DFT results

At the mBJ level, tetragonal Cs2 F5 Mo1 O1 (I4mm, no. 107) (-2.4% isotropic strain within the (001) plane) shows a net magnetization of 0.11 μB per atom. At the DFT (PBEsol) level, orthorhombic Co1 Fe3 Ge2 Ni2 (Fmmm, no. 69) shows a net magnetization of 0.93 μB per atom. At the DFT (PBEsol) level, tetragonal Cr1 Si2 (P4/mmm, no. 123) (remark: not the ground state) shows a net magnetization of 0.48 μB per atom. At the PBEsol+SOC level, 1T-MnSe₂ shows a net magnetization of 0.97 μB per atom. Measurements on MnSe2 (P-3m1) find a saturation moment per atom of 1.3 μB (monolayer, film, approximate, MBE-grown on GaSe-seeded GaAs). At the AM05 level, cubic Al1 Pd2 V1 (Fm3̄m, no. 225) (fixed VNi₂Al cell) shows a net magnetization of 0.00 μB per atom. According to PBEsol+SOC, FeRh3Al2 (P4/mmm) has a net magnetization of 0.68 μB per atom. At the r2SCAN meta-GGA level, L12 Fe₃Ge (-0.8% isotropic strain within the (001) plane) shows a net magnetization of 1.95 μB per atom. Measurements on unstrained Fe3Ge (cubic L1_2 (ε1), Pm-3m) find a saturation moment per atom of 1.65 μB (0 K). According to SCAN, cubic Hg1 Ni7 (Fm3̄m, no. 225) has a net magnetization of 0.56 μB per atom. At the rev-vdW-DF2 level, rhombohedral Ba2 Bi1 O6 Os1 (R3̄, no. 148) (-1.5% uniaxial strain parallel to [11̄00]) (remark: not the ground state) shows a net magnetization of 0.30 μB per atom. According to HISS, hexagonal Co₃N (-1.5% isotropic strain within the (112̄0) plane) (remark: doubtful: the cell isn't fully relaxed) has a net magnetization of 1.68 μB per atom. According to LDA (VWN), rhombohedral Al1 Eu2 Ga1 (R3m, no. 160) has a net magnetization of 3.66 μB per atom. At the HSE06 hybrid DFT level, monoclinic Fe2 Na1 Te4 Tl1 (C2, no. 5) shows a net magnetization of 0.00 μB per atom. At the DFT (PBEsol) level, cubic Al1 Pt2 V1 (Fm3̄m, no. 225) shows a net magnetization of 0.44 μB per atom. At the LDA+SOC level, trigonal Al3 Hf1 Mn1 Ti1 Zr1 (P3m1, no. 156) shows a net magnetization of 0.21 μB per atom. According to HSE06 hybrid DFT, rhombohedral Co1 F6 Rh1 (R3̄, no. 148) has a net magnetization of 0.50 μB per atom. According to HSE06 hybrid DFT, tetragonal Ag1 Cd2 Fe1 (P4/mmm, no. 123) ((001) plane strained biaxially by +3%, remaining dimensions unchanged) has a net magnetization of 0.80 μB per atom. At the HISS level, orthorhombic Cu4 Fe1 Rh1 (Amm2, no. 38) shows a net magnetization of 0.65 μB per atom. At the DFT-LDA level, trigonal S2 Se2 Sn1 V1 (P3̄m1, no. 164) ((0001) plane strained biaxially by +2%, remaining dimensions unchanged) shows a net magnetization of 0.17 μB per atom. At the DFT-LDA level, rhombohedral Mn1 S2 (R3̄m, no. 166) shows a net magnetization of 0.71 μB per atom. At the DFT (PBEsol) level, rhombohedral H6 La1 Os1 (R3̄m, no. 166) shows a net magnetization of 0.10 μB per atom. According to DFT (PBEsol), rhombohedral Br6 Co1 Pt1 (R3̄, no. 148) has a net magnetization of 0.37 μB per atom. According to r2SCAN meta-GGA, CrTiCoSi (F-43m) (on the lattice of CrMnCoSi) (remark: doubtful: a control may not isolate what it is meant to, or may not be quite as described) has a net magnetization of 0.25 μB per atom. According to DFT (PBEsol), rhombohedral F6 Hg1 Rh1 (R3̄, no. 148) has a net magnetization of 0.12 μB per atom. At the r2SCAN meta-GGA level, CoAg5 (Cmmm) (remark: not the ground state) shows a net magnetization of 0.33 μB per atom. At the SCAN level, L21 MnCo₂Si (+3% isotropic strain within the (110) plane) shows a net magnetization of 1.25 μB per atom. Experiment gives unstrained MnCo2Si (Fm-3m) a saturation moment per atom of 1.27 μB (ground state). According to HISS, hexagonal Gd₂O₃ (-3.6% isotropic strain within the (101̄0) plane) has a net magnetization of 2.80 μB per atom. According to MN15-L, rhombohedral Co3 Ga1 Mg2 (R3̄m, no. 166) has a net magnetization of 0.76 μB per atom. According to HISS, hexagonal Cd2 Mn1 Se3 (P6₃mc, no. 186) (fixed Cd₂MnS₃ cell) has a net magnetization of 0.83 μB per atom. According to DFT-LDA, β-FeB has a net magnetization of 0.56 μB per atom. Experiment gives FeB (Pnma) a saturation moment per atom of 0.56 μB (FeB type, bulk magnetic measurements). According to DFT (PBEsol), Ti2FeIr2PdAl2 (P-4m2) (-1% biaxial strain in the (001) plane) has a net magnetization of 0.07 μB per atom. According to WC, ScMn2Si2 (I4/mmm) has a net magnetization of 0.67 μB per atom. At the r2SCAN-L level, MnPt7 (I4/mmm) shows a net magnetization of 0.00 μB per atom.